Simulation summary

InN [P63mc, hexagonal], substitutional C solute on the N site at the (0001) deformation fault (I2), net charge -1 e by r2SCAN meta-GGA (remark: not checked against measurements) -> dopant segregation energy at the site closest to the fault plane, taken from the side of the polar fault with the lower dopant energy, negative values meaning segregation is favored 0.060 eV, dopant segregation energy at the most favorable site near the fault, taken from the side of the polar fault with the lower dopant energy, negative values meaning segregation is favored -0.017 eV
pristine Mo(110), C atom (in C6H13S; bonded to 2 H and 2 C; one of 4 alike) of reacted HexSH (split into C6H13S (on Mo) and H (on Mo)), at a coverage of 0.89/nm² by r2SCAN+rVV10 (remark: other products may be lower) -> distance from C to its nearest bonded H neighbour 1.10 Å, max. C-H bond distance 1.11 Å, interatomic distance between bonded C atoms 1.52 Å, height along the surface normal, measured from the adsorbate-free slab's topmost heavy atom 3.5 Å
gaseous GeCl(OH)⁺, doublet, cation of: chloro(hydroxo)germanium by ωB97X-D3(BJ) -> Ge-Cl internuclear distance 2.065 Å, Ge-O internuclear distance 1.716 Å, θ(Cl–Ge–O) 115 degrees
InGaZnO4 in the amorphous phase, O atom (bonded to 2 In and 1 Ga; 3.09 Å from the defect) at an O vacancy holding one H (charge -1; as H on metal; the missing O was bonded to 1 In, 1 Ga and 1 Zn; nearest metals In at 1.6 Å, Ga at 1.7 Å, Zn at 2.5 Å, Zn at 2.7 Å and Ga at 3.7 Å) by HSE06 on r2SCAN geometries (remark: such values missed their lab check; a learned potential made the glass; metals trap two of the electrons, and in HSE06 such forms are almost never as stable as charge +1) -> ¹⁷O quadrupolar coupling constant C_Q 5.08 MHz